compound, case, theory, remark, overall activation barrier Ea (not ZPE-corrected) [eV]
inward diffusion of H at the Cu(111) surface, "the most weakly bound atom of an adsorbed layer of 15.8 H atoms/nm² (8 per cell), with the others left on the surface, from its most stable site up to 2.15 Å deep to that 2.15 to 4.3 Å deep", RPBE on rescaled rev-vdW-DF2 geometries, "not checked against measurements; metastable, as a structure with another adatom moved lies lower; the saddle leads to a state with another adatom moved", 0.22